First-principles data

formula & symmetry & case & method & remark & energy relative to the ferromagnetic start [meV per Co atom] \\
\hline
Cs2CoSiO4 & Cmc21 & no spin & PBEsol & - & 1440 \\
CoTa2O6 & P42/mnm & no spin & LDA & doubtful: it includes the strain energy of another functional's geometry & -51.73 \\
Ag$_{2}$CoSnO$_{4}$ & C2/m & NM calculation & r2SCAN & doubtful: it includes the strain energy of another functional's geometry & 733.4 \\
Co$_{6}$TaGeSi & P-6 & NM calculation & PBE & doubtful: it includes the strain energy of another functional's geometry & 11.42 \\
CoAl (cobalt monoaluminide) & C2/m & NM calculation & r2SCAN & doubtful: it includes the strain energy of another functional's geometry & 70.34 \\
Co$_{2}$Si (dicobalt silicide) & Fm-3m & NM calculation & LDA & doubtful: it includes the strain energy of another functional's geometry & 0.81 \\
L11 CoPt & - & ↑↓↑↓ spin stacking of (10-11) planes & PBE & doubtful: it includes the strain energy of another functional's geometry & 210.8 \\
TaNbCo$_{4}$ & F-43m & NM calculation & PBE & doubtful: it includes the strain energy of another functional's geometry & 0.35 \\